{"compound": "NaBaAlH6", "space_group": "F-43m", "method": "r2SCAN", "remark": "without LO-TO splitting", "highest Γ-point phonon frequency [cm-1]": 1546}
{"compound": "Li2SbAs", "space_group": "P21/c", "method": "r2SCAN", "volume [Å^3/atom]": 21}
{"compound": "Li2CuN", "space_group": "P-3m1", "system": "temperature: 300", "method": "PET-OMAD, anharmonic (SCPH), static frequency at 300 K, on a structure that the potential relaxed and DFT didn't", "lowest static optical phonon frequency at Γ (SCPH, ML potential, 300 K) [cm-1]": 196}
{"compound": "NaNbSi2O7·3H2O", "space_group": "P1", "method": "PBE0", "calculated minimum direct band gap [eV]": 6.26, "ρ_calc [g/cm^3]": 2.87}
{"compound": "Ir2Ga2Ge", "space_group": "P-3m1", "method": "a learned potential, which relaxed it where DFT didn't", "volume after relaxation with a machine-learning potential only [Å^3/atom]": 15.65, "formation energy after relaxation with a machine-learned potential only [eV per atom]": -0.352, "energy above the convex hull after relaxation with a machine-learned potential alone [meV atom⁻¹]": 125}
{"compound": "AgBiSeCl2", "space_group": "Cmcm", "method": "r2SCAN+D4", "ω_max(Γ) without LO-TO splitting [cm-1]": 247}
{"compound": "KN3 (potassium azide)", "space_group": "C2/m", "system": "gap: HSE06, wavelength: 589, thickness: 500", "method": "an independent-particle absorption spectrum (r2SCAN+rVV10, shifted to HSE06's gap)", "calculated offset of the absorption edge above Eg [eV]": 0.11, "spread in the absorption edge across light polarizations [eV]": 0.49, "α(589 nm) [per μm]": 0.00, "theoretical maximum solar cell efficiency for a film 500 nm thick [%]": 0.0, "optical constant n at 589 nm": 1.79, "Δn at 589 nm": 0.853, "observed": "KN3 (I4/mcm): size of the birefringence 0.14 (at 589 nm, approximate value)"}
{"compound": "AcCl3", "space_group": "P63/m", "system": "gap: HSE06, wavelength: 589, thickness: 500", "method": "an independent-particle absorption spectrum (r2SCAN, shifted to HSE06's gap)", "Abbe number Vd": 44.0}
{"compound": "LaBiO2Se", "space_group": "I4mm", "method": "r2SCAN, of the electrons alone, at long wavelengths", "optical refractive index": 2.762, "Δn": 0.192}
{"compound": "KMg(CO3)F", "space_group": "P-6", "method": "HSE06", "calculated minimum direct band gap [eV]": 7.63}
{"compound": "InI2F", "space_group": "P63/mmc", "method": "r2SCAN+rVV10", "ρ_calc [g/cm^3]": 5.20, "ΔE vs. competing phases [meV atom⁻¹]": 223, "cohesive energy (E_coh) [eV per atom]": 2.74}
{"compound": "AgHg2AsBr2", "space_group": "Pna21", "method": "r2SCAN", "average electron effective mass [m₀]": 0.19}
{"compound": "CsScH4", "space_group": "P4/mmm", "method": "r2SCAN+rVV10", "calculated energy band gap [eV]": 1.8}
{"compound": "Ca2GaGe3", "space_group": "P63/mmc", "method": "r2SCAN", "planar-surface αs [%]": 54, "LSPR quality factor −ε′/ε″ (λ = 300 nm)": 0.34, "reflectance R at λ = 300 nm [%]": 56, "light transmittance τv of a layer of thickness 10 nm under daylight illumination [%]": 28, "reflectance contrast between polarisations at 300 nm [points]": 17}
{"compound": "Y3Si3F2", "space_group": "Cmcm", "method": "r2SCAN+rVV10", "net magnetization [μB/atom]": 0.0}
{"compound": "Ca3Pd7B2", "space_group": "R-3m", "method": "r2SCAN", "hyperbolic bandwidth [eV]": 0.00, "chroma C*": 7, "L* colour parameter": 80, "a*": -2, "yellowness (b*)": 6, "smallest eigenvalue of the plasma frequency tensor [eV]": 2.46}